First-principles data

## HfBi in P4/nmm, (001) surface
DFT-r2SCAN results
work function φ: 4.13 eV

## KPt2Sn in P63/mmc, (0001) surface
DFT-r2SCAN results
work function φ: 1.55 eV

## Zr<sub>2</sub>Ni<sub>6</sub>Rh in C2/m, (100) facet
DFT-r2SCAN results
work function φ: 4.04 eV

## ZrTaC<sub>2</sub> in R-3m, (01-18) facet
DFT-r2SCAN results
work function φ: 3.40 eV

## PbYO in P4/nmm, (101) surface
DFT-r2SCAN results
work function φ: 3.58 eV

## LaGaN in P4/nmm, (110) facet
DFT (LDA) results
work function φ: 2.70 eV

## rock-salt HfN in Fm-3m, (100) facet
DFT-PBEsol results
work function φ: 2.34 eV
measured: HfN (Fm-3m): work function 3.7 eV

## LuScTi<sub>4</sub>Ni<sub>8</sub>Pd<sub>10</sub> in P4/mmm, (201) facet, treated as non-magnetic
DFT-r2SCAN results
work function φ: 4.21 eV